At the r2SCAN meta-GGA level, amorphous La38Ti33Hf29 oxide (remark: a learned potential made the glass) shows a dielectric constant κ (static) of 22.7.

According to r2SCAN with HSE06's shift, melt-quenched amorphous As-S-Sb (31 at.% S and 30 at.% Sb, balance As) (remark: a learned potential made the glass; this method failed a lab check: Tauc gap, between like materials) has a theoretical Eg (Tauc) of 0.845 eV.

At the r2SCAN meta-GGA level, melt-quenched amorphous hafnium tantalum aluminum oxide (Hf0.74Ta0.14Al0.12O2.01) (remark: a learned potential made the glass) shows a dielectric constant κ (static) of 17.9.

At the r2SCAN meta-GGA level, melt-quenched amorphous hafnium aluminum silicon tantalum oxide (Hf0.51Al0.23Si0.21Ta0.05O1.91) (remark: a learned potential made the glass) shows a dielectric constant κ (static) of 11.7.

At the r2SCAN meta-GGA level, melt-quenched amorphous hafnium zirconium lanthanum oxide (Hf0.39Zr0.36La0.25O1.875) (remark: a learned potential made the glass) shows a dielectric constant κ (static) of 22.9.

At the r2SCAN with HSE06's shift level, melt-quenched amorphous S-Sb-Ge (33 at.% Sb and 31 at.% Ge, balance S) (remark: a learned potential made the glass) shows a RI at 1550 nm of 4.162.

At the r2SCAN meta-GGA level, melt-quenched amorphous SiMgBaON (31.1 at.% Si, 10.5 at.% Mg, 2.2 at.% Ba, 19.1 at.% O and 37.1 at.% N) (remark: a learned potential made the glass) shows a dielectric constant κ (static) of 9.13.

At the r2SCAN meta-GGA level, melt-quenched amorphous silicon hafnium yttrium oxide (Si0.47Hf0.32Y0.21O1.895) (remark: a learned potential made the glass) shows a dielectric constant κ (static) of 10.9.

According to r2SCAN+rVV10, melt-quenched amorphous Ge-Se-As-Te (31 at.% Se, 23 at.% As and 7 at.% Te, balance Ge) (remark: a learned potential made the glass) has a density of 4.841 g/cm3, an elastic modulus (E) of 30.8 GPa, an average coordination number of 3.00, a bond length (mean) of 2.481 Å and a ΔE_form of -0.0329 eV per atom.

According to r2SCAN meta-GGA, melt-quenched amorphous Te-Ge-Ga (26 at.% Ge and 8 at.% Ga, balance Te) (remark: a learned potential made the glass) has a dielectric constant κ (static) of 23.3.

At the HSE06 hybrid DFT level, melt-quenched amorphous Se-Ge-Sb-Te (31 at.% Ge, 25 at.% Sb and 9.2 at.% Te, balance Se) (remark: a learned potential made the glass) shows a theoretical bandgap without tail states of 1.46 eV.

According to r2SCAN with HSE06's shift, amorphous Hf87Mg13 oxynitride with 50% N (remark: a learned potential made the glass) has a theoretical Eg (Tauc) of 3.36 eV and a RI at 633 nm of 2.406.